Simulation summary

1. ordered Ta0.2Nb0.8Mo (P4/mmm), neutral Nb antisite on the Ta site (NbTa), relative to the pure elements, supercell of 40 atoms: PET-OMAD-S (machine-learned potential) E_form 0.1 eV
2. yttrium hafnium zirconium nitride (YHf2Zr3N6) (P-1), neutral N self-interstitial (N_i), relative to the pure elements, supercell of 36 atoms: r2SCAN+SOC (remark: doubtful: it includes the strain energy of another functional's geometry) E_form 2.5 eV
3. NaY2AgSe4 (P2/m), neutral Ag vacancy, 32-atom cell, from the pure elements: LAK (remark: doubtful: it includes the strain energy of another functional's geometry) E_form 1.1 eV
4. intermetallic TaRh2Ni (P4/mmm), neutral Rh antisite on the Ni site (RhNi), relative to the pure elements, supercell of 32 atoms: hybrid DFT (HSE06) (remark: doubtful: it includes the strain energy of another functional's geometry) E_form -0.7 eV
5. BeCdSe2 (P-4m2), neutral Cd vacancy, 32-atom cell, from the pure elements: DFT (r2SCAN) E_form 3.0 eV
6. strontium nickel silicide (SrNi2Si2) (I4/mmm), neutral Si antisite on the Ni site (SiNi), relative to the pure elements, supercell of 25 atoms: r2SCAN+rVV10 E_form 0.6 eV
7. uranium chromium phosphide (UCr6P4) (P-6m2), neutral Cr antisite on the P site (CrP) (9-fold site), relative to the pure elements, supercell of 33 atoms: hybrid DFT (HSE06) (remark: doubtful: it includes the strain energy of another functional's geometry) E_form 3.7 eV
8. Pb4CdS5 (Immm), neutral Pb-on-S antisite (site 1 of 3), 30-atom cell, from the pure elements: DFT (r2SCAN) E_form 3.6 eV
9. niobium molybdenum nitride (Nb3MoN4) (P-6m2), neutral vacant N site (VN) (next to 3 Mo and 3 Nb), relative to the pure elements, supercell of 32 atoms: DFT (PBEsol) E_form 1.3 eV
10. Ga5Al2As3Sb4 (Imm2), neutral Ga-on-Sb antisite (next to 2 Al and 2 Ga), 28-atom cell, from the pure elements: SevenNet-l3i5 (machine-learned potential) E_form 0.9 eV
11. Lu2TaNbO8 (P2), neutral Lu vacancy (site 2 of 2), 24-atom cell, from the pure elements: DFT (PBEsol) E_form 14.4 eV
12. lanthanum aluminum oxide (La3AlO) (Pm-3m), neutral Al antisite on the La site (AlLa), relative to the pure elements, supercell of 40 atoms: hybrid DFT (HSE06) (remark: doubtful: it includes the strain energy of another functional's geometry) E_form 1.9 eV
13. In2Al3P5 (Cm), neutral In-on-P antisite (site 5 of 5), 30-atom cell, from the pure elements: N12 (remark: doubtful: it includes the strain energy of another functional's geometry) E_form 4.1 eV
14. tetragonal silver mercuric iodide, neutral vacant I site (VI), relative to the pure elements, supercell of 35 atoms: hybrid DFT (HSE06) (remark: doubtful: it includes the strain energy of another functional's geometry) E_form 2.2 eV
15. strontium bismuth zirconium oxide (SrBi2ZrO6) (R3), neutral vacant Sr site (VSr), relative to the pure elements, supercell of 40 atoms: r2SCAN+D3(BJ) E_form 6.4 eV
16. hafnium zirconium carbide (Hf2Zr2C3) (P-1), neutral Zr antisite on the Hf site (ZrHf), relative to the pure elements, supercell of 28 atoms: r2SCAN+rVV10 E_form 0.1 eV